The (0 1 0) face of monoclinic Bi4Ti3O12 was studied in DFT (r2SCAN), where its surface energy per unit area equals 1.04 J/m^2. Within hybrid DFT (HSE06), ThTe2 in P-3m1 is found to have a calculated lowest direct bandgap of 2.25 eV and a calculated fundamental gap including spin–orbit effects of 1.74 eV. Within DFT (r2SCAN), MgBe2(PO4)2 in P21/c is found to have an atomic volume of 10.2 Å³/atom. Within DFT (r2SCAN), Cs2Hf2O5 in C2/m is found to have a G of 26 GPa and a Young modulus of 69 GPa. Within r2SCAN+rVV10, NdHSe in P4/nmm (remark: 4f levels left out) is found to have a calculated lowest direct bandgap of 0.16 eV. Li4MgZn3N4 in P-43m was studied in hybrid DFT (HSE06), where its calculated lowest direct bandgap equals 2.39 eV. Hf3Tl2GaB3 in P321 was studied in DFT (PBEsol), where its theoretical density equals 12.14 g/cm3, its formation energy with respect to competing phases equals 126 meV per atom and its DOS at the Fermi level equals 0.44 per eV per atom. The (010) surface of Li3Ga7N8 in Pmc21 was studied in DFT (r2SCAN) (remark: may be polar), where its surface energy per unit area equals 1.60 J/m^2. Within r2SCAN+rVV10, TaS2 in Ama2 is found to have a calculated smallest direct bandgap minus fundamental bandgap of an isolated layer of 0.03 eV, an IP of the freestanding monolayer of 6.09 eV, a vacuum potential step across an isolated monolayer of 0.00 eV, a calculated band gap increase from bulk to freestanding monolayer of 0.03 eV and an isolated-layer net areal moment density m/A of 0.8 μB per nm². Sr2PdO3 in Immm (start: r²SCAN) was studied in GW (G0W0 from r2SCAN), where its calculated band gap equals 2.18 eV. Within DFT (r2SCAN), Ir2Au4Be3 in I4/mmm is found to have a net spin moment of 0.00 Bohr magnetons per atom. Within RPBE, the (10-10) surface of NiCu12Ga3 in P63/mmc (slab: large) is found to have a RPBE-calculated hydrogen adsorption energy ΔE_H* of -0.10 eV, a ΔE_CH3* (RPBE) of 1.15 eV and a relative adsorption energy Ead(H) − Ead(CH3) at the RPBE level of -1.24 eV. Within r2SCAN+U, Cu3Cr2IrO6 in C2/m is found to have a G of 51 GPa and a Young modulus of 140 GPa. Within DFT (r2SCAN), Li6Ba8Mg2NF23 in Pmmn is found to have a net spin moment of 0.00 Bohr magnetons per atom. Li4BeO3 in P-1 was studied in DFT (r2SCAN), where its calculated band gap equals 5.70 eV. The neutral S vacancy in NaLiSc2Hf4S12 in C2/m (S-rich) was studied in DFT (r2SCAN), where its ΔEf equals 4.32 eV. Within r2SCAN+rVV10, SrSmInSeS3 in Pnma is found to have a theoretical density of 5.24 g/cm3 and a formation energy with respect to competing phases of -1 meV per atom. La2Tl5Sn3 in Cmmm was studied in DFT (r2SCAN), where its theoretical density equals 9.57 g/cm3, its formation energy with respect to competing phases equals 38 meV per atom, its E_coh per atom equals 3.19 eV atom⁻¹ and its DOS at the Fermi level equals 0.54 per eV per atom. Within DFT (r2SCAN), ScFeRh2 in Fm-3m is found to have a G of 75 GPa and a Young modulus of 197 GPa. The (0 1 0) face of LiBiW2O8 in P2/c was studied in DFT (r2SCAN), where its E_vac − E_VBM equals 6.76 eV. Within DFT (r2SCAN), Ca3AuSi4 in P-6 is found to have an incompressibility of 57 GPa. YSb3Si4As16Te12 in P1 was studied in DFT (r2SCAN), where its calculated band gap equals 1.14 eV. Within DFT (r2SCAN), the (1 1 2) face of RuIr2Sn7 in I4/mmm is found to have a WF of 4.30 eV. Within DFT (r2SCAN), Ba3Si4 in Cmcm (elements: metals) (remark: another defect is cheaper) is found to have a minimum anti-site pair energy of 3.37 eV. NiSiF6 in R-3 was studied in r2SCAN+U (remark: the magnetic order is undecided), where its maximum local magnetic moment equals 1.78 μB, its magnetic polarization J equals 0.27 T and its FM stabilisation energy against the most favourable competing order equals 0.0 meV per magnetic atom. CuTe in R3m was studied in RPBE (remark: on (0001)), where its RPBE potential of zero charge U_PZC equals 0.37 V and its RPBE electric double-layer capacitance equals 13.9 μF/cm². Within r2SCAN+rVV10, Hg2CdSe2S in Cmc21 is found to have a net spin moment of 0.00 Bohr magnetons per atom. TlBi6FeGe4Te18 in P-3m1 was studied in r2SCAN+rVV10, where its net spin moment equals 0.00 Bohr magnetons per atom. Ag2In2TeSe3 in C2 was studied in r2SCANh, where its net spin moment equals 0.00 Bohr magnetons per atom. Within DFT (r2SCAN), BiSbO3 in Imma is found to have an atomic volume of 17.9 Å³/atom. CuCoVO4 in Cmcm was studied in r2SCAN+U, where its G equals 47 GPa and its Young modulus equals 128 GPa. Within hybrid DFT (HSE06), Cs2AsP2 in Fmmm is found to have a calculated lowest direct bandgap of 1.27 eV and a calculated fundamental gap including spin–orbit effects of 1.06 eV.